DFT results

* Ti6Ge2Si (space group P31m, #157), substitutional arsenic impurity at the silicon site, 1 in every 6 substituted: r2SCAN+SOC density of states within about 0.4 eV of the Fermi energy 0.608 states/eV per atom
* ScIn2S4 (space group Imma), neutral Cu interstitial, 28-atom cell: optB88-vdW density of states within about 0.4 eV of the Fermi energy 0.285 states/eV per atom
* Zr6PtGe2 (space group P31m), neutral Pt interstitial, 27-atom cell: HISS density of states within about 0.4 eV of the Fermi energy 0.581 states/eV per atom
* Sr3RuO6 (space group R-3, #148): r2SCAN+rVV10 density of states within about 0.4 eV of the Fermi energy 0.363 states/eV per atom, spin polarization near the Fermi level 98.40 %, largest local magnetic moment (spin contribution) 1.307 μ_B
* lautite (CuAsS), substitutional phosphorus impurity at the arsenic site, 1 in every 16 substituted: BLYP density of states within about 0.4 eV of the Fermi energy 0.069 states/eV per atom
* NiCuIn3 (space group P3m1, #156), substitutional zinc impurity at the indium site (next to 3 Cu, 6 In and 2 Ni), 1 in every 18 substituted: DFT-PBEsol density of states within about 0.4 eV of the Fermi energy 0.251 states/eV per atom
* indium(I) sulfide (space group R-3m, #166), substitutional lead impurity at the indium site (3-fold site), 1 in every 16 substituted: DFT-PBEsol density of states within about 0.4 eV of the Fermi energy 0.358 states/eV per atom
* BaSi (space group Pnma), neutral Si vacancy, 32-atom cell: DFT-r2SCAN density of states within about 0.4 eV of the Fermi energy 0.395 states/eV per atom